r2SCAN run on tetragonal Ca5Au4Bi [P4/mmm, no. 123] finished: states at the Fermi level per eV per atom of its element (Ca 3d) = 0.51, states at the Fermi level per eV per atom of its element (Au 5d) = 0.042, states at the Fermi level per eV per atom of its element (Bi 6s) = 0.030, states at the Fermi level per eV per atom of its element (Bi 6p) = 0.48
r2SCAN run on HfAu4Zn2 [R-3m] finished: absorption of a small sphere in water (400 to 700 nm) = 22 μm²/μm³, absorption of a small sphere in water (700 to 1350 nm) = 3.9 μm²/μm³
r2SCAN run on Nb10Ge6S [P-31m] finished: permittivity at 633 nm (ε1) = -3.9, permittivity at 633 nm (ε2) = 22
r2SCAN run on tetragonal ScPd2In4 [P4/mmm, no. 123] (remark: metallic, and in good metals electrons carry most of the heat) finished: bulk over shear modulus = 2.32, longitudinal sound speed = 4.21 km/s, transverse sound speed = 2.20 km/s, mean sound speed = 2.47 km/s, Debye temperature = 269 K, minimum lattice thermal conductivity = 0.64 W/(m K)
r2SCAN+U run on trigonal TlPbFeF6 [P3, no. 143] finished: formation energy = -2.46 eV/atom
r2SCAN run on monoclinic TiPd4Al [C2/m, no. 12] finished: mean Bader basin volume (Ti) = 9.3 Å³, mean Bader basin volume (Pd) = 18.4 Å³, mean Bader basin volume (Al) = 6.0 Å³
r2SCAN run on Rb4Au3Cd [Pmm2] finished: mean Bader charge (Rb) = 0.72 e, mean Bader charge (Au) = -0.87 e, mean Bader charge (Cd) = -0.29 e
r2SCAN+rVV10 run on monoclinic Cs3SmTb2Te6 [C2/m, no. 12] finished: electron density of states mass = 1.2 m_e, effective density of conduction states at 300 K = 3.3e+19 per cm³, distance to the next conduction band = 0.28 eV, hole mass = 0.53 m_e, hole density of states mass = 1.1 m_e, effective density of valence states at 300 K = 2.8e+19 per cm³
r2SCAN run on Ti3RhIr2 [Cmmm] finished: colour CIELAB (L*) = 78, colour CIELAB (a*) = 0.00, colour CIELAB (b*) = 1, colour CIELAB (C*) = 1
r2SCAN run on tetragonal Cr2Th3N6 [I4/mmm, no. 139] finished: magnetic moment = 0.00 μB/atom
r2SCAN+U+rVV10 run on monoclinic Mn5CrO12 [C2/m, no. 12] finished: bulk modulus = 80 GPa
r2SCAN run on orthorhombic Mg6IrAu5 [Cmmm, no. 65] finished: electrons per atom (filled shells, Ir 5d) = 8.7, band centre from the Fermi level (filled shells, Ir 5d) = -2.10 eV, electrons per atom (filled shells, Au 5d) = 9.8, band centre from the Fermi level (filled shells, Au 5d) = -5.10 eV
r2SCAN run on tetragonal Ni4Cu5 [I4/mmm, no. 139] finished: mean interband ε2 from 800 to 2500 nm = 31
r2SCAN run on orthorhombic La5Pb4 [Pnma, no. 62] finished: magnetisation = 0.028 T, spin polarisation at Fermi level = -43 %
HSE06 run on HoAcO3 [Pnma] (remark: 4f levels left out) finished: computed band gap = 5.82 eV
r2SCAN run on tetragonal Sc2HfAlN [P4/mmm, no. 123] finished: nearest neighbours (Hf–N) = 2.19 Å, nearest neighbours (Sc–N) = 2.19 Å, nearest neighbours (Hf–Al) = 3.10 Å
r2SCAN+U run on monoclinic CaTiV(PO4)3 [Cc, no. 9] finished: gap slope with pressure = -10.9 meV/GPa, computed gap slope with log volume = 1.48 eV, computed least direct gap slope with log volume = 1.24 eV, log moment slope with log volume = 0.08, hydrostatic bulk modulus = 136 GPa
r2SCAN run on hexagonal Nb4GeC2S [P-6m2, no. 187] finished: resistivity times mean free path along worst axis = 12.9 ×10⁻¹⁶ Ω m²
r2SCAN+U run on cubic Ra2MnPuO6 [Fm-3m, no. 225] finished: field gradient Vzz (O) = 7.63 ×10²¹ V/m², field gradient's asymmetry (O) = 0.00, quadrupole coupling size (O) = 4.72 MHz, highest NQR line (O) = 1.42 MHz
r2SCAN run on MgSn(AsO4)2 [C2/m] finished: field gradient Vzz (As) = -8.87 ×10²¹ V/m², field gradient's asymmetry (As) = 0.04, quadrupole coupling size (As) = 66.7 MHz, highest NQR line (As) = 33.4 MHz
r2SCAN shifted to the HSE06 gap run on monoclinic Na3CrRh2Se6 [C2/m, no. 12] finished: computed onset above band gap = 0.24 eV, onset of direct absorption at 10 per μm = 2.08 eV, direct absorption at 589 nm = 13 per μm, efficiency of an ideal solar cell 0.5 μm thick by direct absorption = 20.9 %
r2SCAN+rVV10 run on monoclinic C15H18O7 [P2_1, no. 4] finished: nearest neighbours (H–O) = 0.98 Å, nearest neighbours (C–H) = 1.08 Å, nearest neighbours (C–O) = 1.21 Å, nearest neighbours (C–C) = 1.33 Å
r2SCAN run on tetragonal SrMg2GeSi [I4mm, no. 107] finished: unscreened plasma energy of free electrons = 2.68 eV, least unscreened plasma energy over polarisations = 2.58 eV, lowest plasmon = 13.01 eV, sunlight absorbed by an opaque piece = 55 %, daylight through a 10 nm film = 24 %, width of hyperbolic range = 0.00 eV
r2SCAN run on tetragonal TaSn2 [I4/mcm, no. 140] finished: mean Bader basin volume (Ta) = 17.4 Å³, mean Bader basin volume (Sn) = 24.7 Å³
r2SCAN run on BaPt2SnSb [P21/m] finished: electrons per atom (filled shells, Sn 5p) = 2.9, band centre from the Fermi level (filled shells, Sn 5p) = -3.14 eV, electrons per atom (filled shells, Sb 5s) = 1.7, band centre from the Fermi level (filled shells, Sb 5s) = -9.87 eV, electrons per atom (filled shells, Sb 5p) = 3.6, band centre from the Fermi level (filled shells, Sb 5p) = -3.67 eV
r2SCAN+U run on tetragonal Cu2CrO4 [I4_1/amd, no. 141] finished: magnetic moment = 0.00 μB/atom
HSE06 run on rhombohedral RbKSn2Br6 [R3, no. 146] finished: computed least direct gap = 2.76 eV, computed band gap with spin-orbit coupling = 2.49 eV, computed least direct gap with spin-orbit coupling = 2.50 eV
r2SCAN run on orthorhombic SrCaCu3 [Cmcm, no. 63] finished: volume = 22.7 Å³/atom
r2SCAN+rVV10 run on tetragonal BaLa2S4 [I-42d, no. 122] finished: shear modulus = 34.9 GPa, Young's modulus = 89.2 GPa, Poisson ratio = 0.28, density = 5.09 g/cm³, hydrostatic bulk modulus = 66.4 GPa, universal anisotropy index = 0.29 [experimental value: BaLa2S4 (Th3P4 type, I-43d): density = 5.09 g/cm³ (X-ray density)]
r2SCAN shifted to the HSE06 gap run on trigonal Ca3Cu2Zn2As4 [P-3m1, no. 164] finished: refractive index at 589 nm (across c) = 4.05, refractive index at 589 nm (along c) = 3.74
r2SCAN+U run on rhombohedral Ni2MnFe3(PO4)6 [R3, no. 146] finished: mean Bader basin volume (Ni) = 10.2 Å³, mean Bader basin volume (Mn) = 6.7 Å³, mean Bader basin volume (Fe) = 7.3 Å³, mean Bader basin volume (P) = 2.8 Å³, mean Bader basin volume (O) = 14.7 Å³
r2SCAN run on ZrNbAg2Ge4 [P4mm] finished: interband ε2 (3 eV) = 15, interband ε2 (5 eV) = 13